Calculated properties

- monoclinic ordered SnPtS1.5Se1.5Te in Pm, No. 6: PBEsol volumetric mass density 7.189 g/cc, avg. NN distance r_NN 2.510 Å, a-axis lattice constant 5.641 Å, b-axis length 3.798 Å, cell parameter along the c axis 13.11 Å, conventional unit-cell parameter β 90.22 °
- orthorhombic Ta2NbGe6 in C222, No. 21: PBE volumetric mass density 10.02 g/cc, avg. NN distance r_NN 2.683 Å, a-axis lattice constant 5.002 Å, b-axis length 8.667 Å, cell parameter along the c axis 6.808 Å, mean Ta–neighbor distance (10 nearest neighbors) 2.812 Å
- tetragonal NbInN2 in P4/mmm, No. 123: PBEsol volumetric mass density 8.362 g/cc, avg. NN distance r_NN 2.221 Å, mean In–neighbor distance (6 nearest neighbors) 2.272 Å, mean Nb–neighbor distance (6 nearest neighbors) 2.272 Å
- monoclinic Bi2SeS2 in Pm, No. 6: PBE+D3(BJ) volumetric mass density 7.046 g/cc, avg. NN distance r_NN 2.796 Å, a-axis lattice constant 7.020 Å, b-axis length 4.057 Å, cell parameter along the c axis 9.567 Å, conventional unit-cell parameter β 103.9 °
- rhombohedral ScInAl2O6 in R3, No. 146: PBE volumetric mass density 4.991 g/cc, avg. NN distance r_NN 1.940 Å, a-axis lattice constant 5.155 Å, cell parameter along the c axis 13.43 Å, mean In–neighbor distance (6 nearest neighbors) 2.212 Å, mean Sc–neighbor distance (6 nearest neighbors) 2.146 Å
- monoclinic MnFeCoPd3Ni6 in Pm, No. 6: PBEsol volumetric mass density 9.827 g/cc, avg. NN distance r_NN 2.480 Å, a-axis lattice constant 5.137 Å, b-axis length 3.605 Å, cell parameter along the c axis 8.092 Å, conventional unit-cell parameter β 108.5 °
- HfSi2N4 in Cc: PBEsol volumetric mass density 6.513 g/cc, avg. NN distance r_NN 1.761 Å, a-axis lattice constant 6.202 Å, b-axis length 9.590 Å, cell parameter along the c axis 5.681 Å, conventional unit-cell parameter β 118.7 °
- SiGe5C2 in P-42m: PBE volumetric mass density 5.004 g/cc, avg. NN distance r_NN 2.180 Å, a-axis lattice constant 5.125 Å, cell parameter along the c axis 5.246 Å, mean Si–neighbor distance (4 nearest neighbors) 2.357 Å, mean C–neighbor distance (4 nearest neighbors) 2.117 Å
- trigonal MgZn5S6 in P31m, No. 157: PBEsol volumetric mass density 3.803 g/cc, avg. NN distance r_NN 2.329 Å, a-axis lattice constant 6.621 Å, cell parameter along the c axis 6.253 Å, mean Zn–neighbor distance (4 nearest neighbors) 2.325 Å, mean Mg–neighbor distance (4 nearest neighbors) 2.431 Å
- rhombohedral ordered Sn0.125Ge0.375Si0.5C in R3m, No. 160: PBEsol volumetric mass density 4.854 g/cc, avg. NN distance r_NN 1.917 Å, a-axis lattice constant 6.410 Å, cell parameter along the c axis 15.72 Å, mean Sn–neighbor distance (4 nearest neighbors) 2.081 Å, mean Ge–neighbor distance (4 nearest neighbors) 1.978 Å
- Na3LiCl4 in P-43m: PBE volumetric mass density 1.625 g/cc, avg. NN distance r_NN 2.528 Å, a-axis lattice constant 6.059 Å, mean Cl–neighbor distance (4 nearest neighbors) 2.628 Å
- tetragonal Cd3F2Cl4 in I4/mmm, No. 139: PBE volumetric mass density 3.363 g/cc, avg. NN distance r_NN 2.362 Å, a-axis lattice constant 7.724 Å, cell parameter along the c axis 8.558 Å, mean Cl–neighbor distance (3 nearest neighbors) 2.672 Å